First-principles data

Within r²SCAN, ReSn4 in I4/mmm, #139 is found to have a transverse speed of sound in a polycrystal of 2.239 km/s and an elastic Debye temperature of 253.9 K. Mo2SeTe3 in Pm, #6 (uniaxial [100] strain of +3%) was studied in LDA, where its volume equals 23 Å³/atom.